Formula  Symmetry  Functional  Result
Ag3LiSe2  P-3m1  HSE06 with spin-orbit coupling  HSE06+SOC band gap 0.00 eV; E_inv (HSE06, negative for inverted bands) -0.05 eV
SnBi2Te4  R-3m  HSE06 with spin-orbit coupling  HSE06+SOC band gap 0.00 eV; E_inv (HSE06, negative for inverted bands) -0.18 eV
Sn2In2BaSb2  R-3m  HSE06 with spin-orbit coupling  HSE06+SOC band gap 0.15 eV; E_inv (HSE06, negative for inverted bands) -0.34 eV
Hg3Sb2Se3  R3m  HSE06 with spin-orbit coupling  HSE06+SOC band gap 0.00 eV